Task: estimate the BEEF-vdW result for Sn2Te2Se in No. 36 ([100] axis strained uniaxially by -2.25%).
Answer: calculated bandgap energy 0.00 eV

Task: estimate the PBEsol result for PbZnS2 in No. 156.
Answer: E_form -0.51 eV per atom